Simulation summary

Pt2Cu, (0001) slab, thickness ≈ 13 Å, Au substituted for the outermost Pt
functional: LDA
remark: doubtful
work function Φ: 5.38 eV

V5Mo4Rh (1 1 0) surface (space group P4/mmm), 8.6 Å thin film
functional: HSE06
work function Φ: 4.69 eV

Sr8Ag (space group I4/mmm), (100) surface, 6.8 Å film
functional: optB88-vdW
work function Φ: 2.67 eV

SrPdP (space group P63/mmc), (11-20) surface, 8.2 Å film
functional: PBEsol
work function Φ: 3.59 eV

Fe2Co (1 1 0) surface (space group I4/mmm), 5.9 Å thin film
functional: HSE06
remark: doubtful: the cells may be in different spin or electronic states, so their differences needn't come from the stated change
work function Φ: 4.79 eV

BaAu5 (10-10) surface (space group P6/mmm), 4.0 Å thin film
functional: HSE06
work function Φ: 4.63 eV

SrPdSb (11-20) surface (space group P63/mmc), 4.5 Å thin film
functional: BEEF-vdW
work function Φ: 4.09 eV

Co3Ga2Ge2 (space group Immm), (100) surface, 9.7 Å film
functional: PBEsol
work function Φ: 4.78 eV